{"formula": "In3Ga3AlBN8", "sg": "No. 8", "xc": "LDA", "remark": "doubtful: it includes the strain energy of another functional's geometry", "alloy formation enthalpy from the Cm parent compounds In3Ga3Al2N8 and In3Ga3B2N8 [meV/atom]": 35.19}